Computed values

Compound, System, Method, Remark, C_Q(¹⁷O) [MHz]
InGaZnO4 quenched into the amorphous state at 270 K ps⁻¹, "O atom (bonded to 2 In and 1 Ga at 1.89 to 2.22 Å), defect-free, quenched sample 6", LAK on r2SCAN geometries, "such values missed their lab check; a learned potential made the glass; the sign means little, as η is near 1", 4.00